ωB97M-V/SMD//B3LYP-D4 run on solution-phase reaction Si(OH)₃(NH₂) + H₂O → NH₃ + Si(OH)₄ (solvent: water), undissociated molecules at 1 mol/L in pure water, no explicit solvent (remark: checked against only a few measurements) finished: Gibbs energy of reaction at 25 °C = -44.4 kJ/mol, electronic energy of reaction = -36.4 kJ/mol
ωB97M-V/SMD//B3LYP-D4 run on the aqueous reaction HF + SnH3(SiH3) → SiH3F + SnH4, undissociated molecules at 1 mol/L in pure water, no explicit solvent (remark: checked against only a few measurements; the continuum hydrates HF too weakly) finished: Gibbs energy of reaction at 25 °C = -91.5 kJ/mol, electronic energy of reaction = -84.6 kJ/mol
r2SCAN-D4/SMD//B3LYP-D4 run on reaction in water with HF and V(O)(OH)₂(OV(O)(OH)₂) as reactants and V(O)F(OH)₂ and V(O)(OH)₃ as products, undissociated molecules at 1 mol/L in pure water, no explicit solvent (remark: checked against only a few measurements; the continuum hydrates HF too weakly) finished: Gibbs energy of reaction at 25 °C = -22.4 kJ/mol
DLPNO-CCSD(T)/CBS//B3LYP-D4 plus ωB97M-V/SMD solvation run on solution-phase reaction H₂O₂ + Y(OH)₂(OYF(OH)(H₂O))(H₂O) → YF(OH)(OOH)(H₂O) + Y(OH)₃(H₂O) (H2O solvent), undissociated molecules at 1 mol/L in pure water, no explicit solvent (remark: checked against only a few measurements) finished: Gibbs energy of reaction at 25 °C = 21.1 kJ/mol
DLPNO-CCSD(T)/CBS//B3LYP-D4 plus ωB97M-V/SMD solvation run on solution-phase reaction H₂O₂ + Hf(OH)₃(NH₂) → NH₃ + Hf(OH)₃(OOH) (solvent: water), undissociated molecules at 1 mol/L in pure water, no explicit solvent (remark: checked against only a few measurements) finished: Gibbs energy of reaction at 25 °C = -71.4 kJ/mol
ωB97M-V/SMD//B3LYP-D4 run on aqueous reaction H2O + H16GeSi9 (SMILES [SiH2]1[SiH]2[SiH2][SiH]3[SiH2][SiH]1[SiH2][SiH]([SiH2]2)[GeH2]3) → H18GeOSi9 (SMILES O[SiH]1[SiH2][SiH]2[SiH2][SiH]([GeH3])[SiH2][SiH]([SiH2]1)[SiH2]2), undissociated molecules at 1 mol/L in pure water, no explicit solvent (remark: checked against only a few measurements) finished: Gibbs energy of reaction at 25 °C = -10.4 kJ/mol, electronic energy of reaction = -27.6 kJ/mol
ωB97M-V/SMD//B3LYP-D4 run on step [BF(OH)₃]⁻ + H₂O → [B(OH)₄]⁻ + HF in aqueous medium, undissociated molecules at 1 mol/L in pure water, no explicit solvent (remark: ωB97M-V favors borates' fluorination far too much, to judge by measurements; the continuum hydrates HF too weakly) finished: Gibbs energy of reaction at 25 °C = 56.5 kJ/mol, electronic energy of reaction = 64.0 kJ/mol
r2SCAN-D4/SMD//B3LYP-D4 run on solution-phase reaction HF + GeH(GeH₃)₂(SiH₃) → GeHF(GeH₃)₂ + SiH₄ (solvent: water), undissociated molecules at 1 mol/L in pure water, no explicit solvent (remark: checked against only a few measurements; the continuum hydrates HF too weakly) finished: Gibbs energy of reaction at 25 °C = -28.6 kJ/mol
LC-ωPBE-D3(BJ)/SMD//B3LYP-D4 run on Si(CH₃)₃(OSiH₃) + H₃PO₄ → Si(CH₃)₃(OP(O)(OH)₂) + SiH₃(OH) in water, undissociated molecules at 1 mol/L in pure water, no explicit solvent (remark: checked against only a few measurements) finished: Gibbs energy of reaction at 25 °C = -3.4 kJ/mol
ωB97M-V/SMD//B3LYP-D4 run on the aqueous reaction HF + Sc(OH)2(NHSc(OH)2(H2O))(H2O) → Sc(OH)2(NH2)(H2O) + ScF(OH)2(H2O), undissociated molecules at 1 mol/L in pure water, no explicit solvent (remark: checked against only a few measurements; the continuum hydrates HF too weakly) finished: Gibbs energy of reaction at 25 °C = -114.1 kJ/mol, electronic energy of reaction = -104.5 kJ/mol
DLPNO-CCSD(T)/CBS//B3LYP-D4 plus ωB97M-V/SMD solvation run on aqueous reaction HOOCCOOH + Sn(OH)2(CH3)(OSn(OH)2(CH3)) → Sn(OH)3(CH3) + Sn(OH)2(CH3)(OC(O)(C(O)(OH))), undissociated molecules at 1 mol/L in pure water, no explicit solvent (remark: checked against only a few measurements) finished: Gibbs energy of reaction at 25 °C = -20.9 kJ/mol
r2SCAN-D4/SMD//B3LYP-D4 run on H₃PO₄ + Si(OH)₃(NHSiH₃) reaction leading to SiH₃(NH₂) + Si(OH)₃(OP(O)(OH)₂) in an aqueous medium, undissociated molecules at 1 mol/L in pure water, no explicit solvent (remark: checked against only a few measurements) finished: Gibbs energy of reaction at 25 °C = -32.0 kJ/mol
r2SCAN-D4/SMD//B3LYP-D4 run on solution-phase reaction NH₂OH + Si(OH)(NH₂)₂(NHSiH₃) → Si(OH)(NH₂)₂(ONH₂) + SiH₃(NH₂) (solvent: water), undissociated molecules at 1 mol/L in pure water, no explicit solvent (remark: checked against only a few measurements) finished: Gibbs energy of reaction at 25 °C = -29.0 kJ/mol
r2SCAN-D4/SMD//B3LYP-D4 run on solution-phase reaction H₂O + Y(OH)₂(OYF(OH)(H₂O))(H₂O) → YF(OH)₂(H₂O) + Y(OH)₃(H₂O) (H2O solvent), undissociated molecules at 1 mol/L in pure water, no explicit solvent (remark: checked against only a few measurements) finished: Gibbs energy of reaction at 25 °C = 43.3 kJ/mol
ωB97M-V/C-PCM//B3LYP-D4 run on reaction in water with HCl and Sn(OH)₃(OIn(OH)₂(H₂O)) as reactants and In(OH)₃(H₂O) and SnCl(OH)₃ as products, undissociated molecules at 1 mol/L in pure water, no explicit solvent (remark: checked against only a few measurements) finished: Gibbs energy of reaction at 25 °C = -46.8 kJ/mol
ωB97M-V/SMD//B3LYP-D4 run on solution-phase reaction Si(OH)(CH₃)₃ + HF → SiF(CH₃)₃ + H₂O (solvent: water), undissociated molecules at 1 mol/L in pure water, no explicit solvent (remark: checked against only a few measurements; the continuum hydrates HF too weakly) finished: Gibbs energy of reaction at 25 °C = -44.4 kJ/mol, electronic energy of reaction = -53.0 kJ/mol
PBE0-D3(BJ)/SMD//B3LYP-D4 run on aqueous reaction H3PO4 + Hf(NH2)3(NHHf(NH2)3) → Hf(NH2)4 + P(O)(OH)2(OHf(NH2)3), undissociated molecules at 1 mol/L in pure water, no explicit solvent (remark: checked against only a few measurements) finished: Gibbs energy of reaction at 25 °C = -143.9 kJ/mol
LC-ωPBE-D3(BJ)/SMD//B3LYP-D4 run on the aqueous reaction HF + H14OSi9 (SMILES O[Si]12[SiH2][SiH]3[SiH2][SiH]([SiH2][SiH]1[SiH2]3)[SiH2]2) → H15FOSi9 (SMILES O[Si]1(F)[SiH2][SiH]2[SiH2][SiH]([SiH3])[SiH2][SiH]1[SiH2]2), undissociated molecules at 1 mol/L in pure water, no explicit solvent (remark: checked against only a few measurements; the continuum hydrates HF too weakly) finished: Gibbs energy of reaction at 25 °C = -91.3 kJ/mol
DLPNO-CCSD(T)/CBS//B3LYP-D4 plus ωB97M-V/SMD solvation run on the aqueous reaction SiF(NHSiH3)3 + H2O → SiH3(NH2) + SiF(OH)(NHSiH3)2, undissociated molecules at 1 mol/L in pure water, no explicit solvent (remark: checked against only a few measurements) finished: Gibbs energy of reaction at 25 °C = -34.3 kJ/mol
PBE0-D3(BJ)/SMD//B3LYP-D4 run on CH₃COOH + Si(CH₃)₃(OSiH₃) → Si(CH₃)₃(OC(O)(CH₃)) + SiH₃(OH) in water, undissociated molecules at 1 mol/L in pure water, no explicit solvent (remark: checked against only a few measurements) finished: Gibbs energy of reaction at 25 °C = 20.6 kJ/mol
DLPNO-CCSD(T)/CBS//B3LYP-D4 plus ωB97M-V/SMD solvation run on solution-phase reaction HF + SiH₂(OH)(SiH₃) → SiH₂F(SiH₃) + H₂O (solvent: water), undissociated molecules at 1 mol/L in pure water, no explicit solvent (remark: checked against only a few measurements; the continuum hydrates HF too weakly) finished: Gibbs energy of reaction at 25 °C = -31.8 kJ/mol
PBE0-D3(BJ)/SMD//B3LYP-D4 run on solution-phase reaction H₂O₂ + SiH(SiH₃)(OSiH₃)₂ → H₂O + SiH(OSiH₃)₃ (solvent: water), undissociated molecules at 1 mol/L in pure water, no explicit solvent (remark: checked against only a few measurements) finished: Gibbs energy of reaction at 25 °C = -525.6 kJ/mol
DLPNO-CCSD(T)/CBS//B3LYP-D4 plus ωB97M-V/SMD solvation run on solution-phase reaction HCl + GaCl₂(NH₂)(H₂O) → NH₃ + GaCl₃(H₂O) (solvent: water), undissociated molecules at 1 mol/L in pure water, no explicit solvent (remark: checked against only a few measurements) finished: Gibbs energy of reaction at 25 °C = -5.7 kJ/mol
ωB97M-V/SMD//B3LYP-D4 run on the aqueous reaction H2O2 + GeCl3(OGeH3) → GeCl3(OOH) + GeH3(OH), undissociated molecules at 1 mol/L in pure water, no explicit solvent (remark: checked against only a few measurements) finished: Gibbs energy of reaction at 25 °C = 31.3 kJ/mol, electronic energy of reaction = 32.4 kJ/mol
ωB97M-V/SMD//B3LYP-D4 run on solution-phase reaction H₂O + SiHBr(SiH₃)₂ → HBr + SiH(OH)(SiH₃)₂ (solvent: water), undissociated molecules at 1 mol/L in pure water, no explicit solvent (remark: checked against only a few measurements) finished: Gibbs energy of reaction at 25 °C = 19.3 kJ/mol, electronic energy of reaction = 35.5 kJ/mol
DLPNO-CCSD(T)/CBS//B3LYP-D4 plus ωB97M-V/SMD solvation run on the aqueous reaction H2O + GeF(OH)3 → HF + Ge(OH)4, undissociated molecules at 1 mol/L in pure water, no explicit solvent (remark: checked against only a few measurements; the continuum hydrates HF too weakly) finished: Gibbs energy of reaction at 25 °C = 18.6 kJ/mol
ωB97M-V/SMD//B3LYP-D4 run on aqueous reaction C6H18O3Si3 (SMILES C[Si]1(C)O[Si](C)(C)O[Si](C)(C)O1) + H2O → Si(OH)(CH3)2(OSi(CH3)2(OSi(OH)(CH3)2)), undissociated molecules at 1 mol/L in pure water, no explicit solvent (remark: checked against only a few measurements) finished: Gibbs energy of reaction at 25 °C = 18.1 kJ/mol, electronic energy of reaction = -13.9 kJ/mol
LC-ωPBE-D3(BJ)/SMD//B3LYP-D4 run on the aqueous reaction SiF2(NH2)2 + H2O → NH3 + SiF2(OH)(NH2), undissociated molecules at 1 mol/L in pure water, no explicit solvent (remark: checked against only a few measurements) finished: Gibbs energy of reaction at 25 °C = -34.4 kJ/mol
ωB97M-V/C-PCM//B3LYP-D4 run on solution-phase reaction H₂O + S(GeH₃)(GeH₂OH) → GeH₂(OH)₂ + SH(GeH₃) (solvent: water), undissociated molecules at 1 mol/L in pure water, no explicit solvent (remark: checked against only a few measurements) finished: Gibbs energy of reaction at 25 °C = 5.1 kJ/mol
r2SCAN-D4/SMD//B3LYP-D4 run on solution-phase reaction H₂O₂ + SiH(GeH₃)(SiH₃)₂ → H₂O + SiH(SiH₃)₂(OGeH₃) (solvent: water), undissociated molecules at 1 mol/L in pure water, no explicit solvent (remark: checked against only a few measurements) finished: Gibbs energy of reaction at 25 °C = -393.0 kJ/mol
ωB97M-V/SMD//B3LYP-D4 run on reaction of Si(OH)₂(CH₃)(OSi(OH)₃) with H₂O in water to form Si(OH)₃(CH₃) and Si(OH)₄, undissociated molecules at 1 mol/L in pure water, no explicit solvent (remark: checked against only a few measurements) finished: Gibbs energy of reaction at 25 °C = 4.4 kJ/mol, electronic energy of reaction = 22.9 kJ/mol
r2SCAN-D4/SMD//B3LYP-D4 run on solution-phase reaction HF + Si(OH)₃(OSiH₃) → SiH₃(OH) + SiF(OH)₃ (solvent: water), undissociated molecules at 1 mol/L in pure water, no explicit solvent (remark: checked against only a few measurements; the continuum hydrates HF too weakly) finished: Gibbs energy of reaction at 25 °C = -32.4 kJ/mol